DFT results

Calculations on TiCuAl4 (I4/mmm) with GGA-PBEsol (remark: doubtful) yield a near-Fermi-level density of states (DOS, window half-width ≈ 0.4 eV) of 0.746 states/eV per atom.

With r²SCAN, we obtain for a Bi substitutional on Ti (BiTi) in Mg2TiGeO6 (R3, #146) (1 in 4) a total spin moment ms of the cell of 1 μB and a maximum site-projected spin moment of 0.179 μB.

Calculations on a B substitutional on Si (BSi) (site 1 of 2) in 4H-carborundum (25% B) with GGA-PBEsol yield a unit cell dimension a of 3.010 Å, a unit-cell edge length c of 9.946 Å, a mean dopant–neighbour distance over the 4 closest atoms of 1.908 Å and a per-atom volume change ΔV/V0 of -5.169 %.

Calculations on the (110) facet of cubic diamond (carbon) (10.1 Å film, hydrogen-capped) with GGA-PBEsol yield an ionization energy of 3.07 eV.

With GGA-PBE, we obtain for the (010) facet of disilicon dinitride oxide (Cmc21, #36) (8.3 Å film) an electron affinity (EA) of 3.58 eV.

Calculations on the (110) facet of Li3Cd (Fm-3m, #225) (4.7 Å film) with PET-OMAD-S (machine-learned potential) yield a surface energy γ of 0.55 J m⁻².

With r²SCAN, we obtain for a neutral vacancy on the O sublattice (VO) in niobium(II) oxide (Pm-3m, #221) (24-atom cell) a mean radial shift ⟨Δr⟩ of the defect's first neighbours (negative if inward) of -0.091 Å and a largest atomic shift in the host crystal of 0.091 Å.

With HSE, we obtain for K2NiO2 (I4/mmm, #139) a maximum site-projected spin moment of 1.416 μB.